Q: What does r2SCAN give for recoil-free γ-ray resonance absorption by neptunium-237 in RbLiNpBr₅ [C2/c, No. 15]?
A: The isomer shift against NpAl2 (Np) is 29 mm/s.

Q: What does r2SCAN give for the 237Np Mössbauer spectrum of LiNpClF4 [C2/m]?
A: The isomer shift against NpAl2 (Np) is -6 mm/s.

Task: estimate the r2SCAN+rVV10 result for recoil-free γ-ray resonance absorption by neptunium-237 in NpVI₆ [P3̄1m, No. 162].
Answer: isomer shift against NpAl2 (Np) 4 mm/s

Q: What does r2SCAN give for the 237Np Mössbauer spectrum of TlNpSn2I8 [P2/m]?
A: The isomer shift against NpAl2 (Np) is 28 mm/s.

Q: What does r2SCAN+rVV10 give for the 237Np Mössbauer spectrum of Rb3PaNp3S8 [R-3m]?
A: The isomer shift against NpAl2 (Np) is 22 mm/s.

Q: What does r2SCAN+rVV10 give for recoil-free γ-ray resonance absorption by neptunium-237 in K₂Sc₂NpS₆ [C2/m, No. 12]?
A: The isomer shift against NpAl2 (Np) is -5 mm/s.

Q: What does r2SCAN+rVV10 give for the 237Np Mössbauer spectrum of Rb3CrNp3Se8 [R-3m]?
A: The isomer shift against NpAl2 (Np) is 12 mm/s.

Q: What does r2SCAN+rVV10 give for recoil-free γ-ray resonance absorption by neptunium-237 in K₂NpSnS₄ [P2/m, No. 10]?
A: The isomer shift against NpAl2 (Np) is -1 mm/s.

Q: What does r2SCAN give for recoil-free γ-ray resonance absorption by neptunium-237 in NpBeP [P6₃/mmc, No. 194]?
A: The isomer shift against NpAl2 (Np) is 16 mm/s.

Q: What does r2SCAN+rVV10 give for recoil-free γ-ray resonance absorption by neptunium-237 in NpSeBr₉ [P2₁/m, No. 11]?
A: The isomer shift against NpAl2 (Np) is -20 mm/s.

Q: What does r2SCAN give for recoil-free γ-ray resonance absorption by neptunium-237 in La₃NpP₂N₈ [P3̄m1, No. 164]?
A: The isomer shift against NpAl2 (Np) is -36 mm/s.

Task: estimate the r2SCAN+rVV10 result for recoil-free γ-ray resonance absorption by neptunium-237 in Na₄YNp₃Se₈ [R3̄m, No. 166].
Answer: isomer shift against NpAl2 (Np) 23 mm/s

Task: estimate the r2SCAN result for recoil-free γ-ray resonance absorption by neptunium-237 in Sr₂MgNpO₆ [P2₁/c, No. 14].
Answer: isomer shift against NpAl2 (Np) -64 mm/s

Q: What does r2SCAN give for recoil-free γ-ray resonance absorption by neptunium-237 in Cs₂KNp₃O₁₂ [R3̄m, No. 166]?
A: The isomer shift against NpAl2 (Np) is -80 mm/s, the quadrupole coupling (Np) is 217.69 mm/s, the field gradient Vzz (Np) is 111 ×10²¹ V/m² and the field gradient's asymmetry (Np) is 0.16.

Q: What does r2SCAN give for recoil-free γ-ray resonance absorption by neptunium-237 in Ra₂CdNpO₆ [Fm3̄m, No. 225]?
A: The isomer shift against NpAl2 (Np) is -62 mm/s.

Q: What does r2SCAN+rVV10 give for recoil-free γ-ray resonance absorption by neptunium-237 in CsLiNpSe₃ [Cmcm, No. 63]?
A: The isomer shift against NpAl2 (Np) is 0.00 mm/s.